DFT results

formula & symmetry & case & theory & result \\
\hline
RhTeS$_2$ & C2/m, No. 12 & +0.8% biaxial strain in the (001) plane & r2SCAN+SOC & near-Fermi-level density of states (DOS, window half-width ≈ 0.2 eV) 0.299 states/eV per atom; Fermi velocity averaged over the Fermi surface 5.936 10⁵ m/s; E$_{strain}$ 1.535 meV per atom; mean in-plane stress (negative in compression) 1.400 GPa \\
LaScAs & P4/nmm, No. 129 & - & LAK & near-Fermi-level density of states (DOS, window half-width ≈ 0.2 eV) 1.069 states/eV per atom \\
Pb2ZnSnSe4 & P2/m & - & DFT (r2SCAN) & near-Fermi-level density of states (DOS, window half-width ≈ 0.2 eV) 0.051 states/eV per atom \\
In$_3$GaSb$_4$ & R3m, No. 160 & - & LAK & near-Fermi-level density of states (DOS, window half-width ≈ 0.2 eV) 0.022 states/eV per atom \\
BaGaGe & P$\bar{6}$m2, No. 187 & - & DFT (PBEsol) & near-Fermi-level density of states (DOS, window half-width ≈ 0.2 eV) 0.497 states/eV per atom; Fermi velocity averaged over the Fermi surface 5.223 10⁵ m/s; polarization-averaged intraband plasma energy 3.856 eV; Drude plasma frequency for light polarized in the basal plane 4.427 eV; bare c-axis plasma frequency ω$_p$,c 2.325 eV; product of resistivity and electron mean free path, averaged over directions 19.55 10⁻¹⁶ Ω m² \\
Ga$_2$NSb & Pmc2$_1$, No. 26 & - & DFT (LDA) & near-Fermi-level density of states (DOS, window half-width ≈ 0.2 eV) 0.200 states/eV per atom \\
SrCu$_2$Al & P6$_3$/mmc, No. 194 & - & r2SCAN+D3(BJ)-ATM & near-Fermi-level density of states (DOS, window half-width ≈ 0.2 eV) 0.434 states/eV per atom \\
Nb4Ti2Mo3 & P-3m1 & - & TPSS & near-Fermi-level density of states (DOS, window half-width ≈ 0.2 eV) 1.186 states/eV per atom \\
Y$_3$Ru$_2$Au & P4/mmm, No. 123 & -1.5% uniaxial strain along [100] & r2SCAN-L & near-Fermi-level density of states (DOS, window half-width ≈ 0.2 eV) 0.491 states/eV per atom; E$_{strain}$ 1.994 meV per atom; uniaxial stress σ (positive in tension) -2.069 GPa \\
Mn2InB2 & Cmmm & - & DFT (r2SCAN) & near-Fermi-level density of states (DOS, window half-width ≈ 0.2 eV) 0.468 states/eV per atom \\
Cl6 Na2 Ru1 & R$\bar{3}$, No. 148 & same cell size and shape as Na$_{2}$RuBr$_{6}$ & DFT (LDA) & near-Fermi-level density of states (DOS, window half-width ≈ 0.2 eV) 0.747 states/eV per atom; spin polarization near the Fermi level -99.94 %; highest spin magnetic moment among all atomic sites 1.403 μ_B \\
Au$_2$CuSi & P4/mmm, No. 123 & - & DFT (r2SCAN) & near-Fermi-level density of states (DOS, window half-width ≈ 0.2 eV) 0.281 states/eV per atom; Fermi velocity averaged over the Fermi surface 9.819 10⁵ m/s; polarization-averaged intraband plasma energy 7.366 eV; Drude plasma frequency for light polarized in the basal plane 7.475 eV; bare c-axis plasma frequency ω$_p$,c 7.143 eV; product of resistivity and electron mean free path, averaged over directions 9.837 10⁻¹⁶ Ω m² \\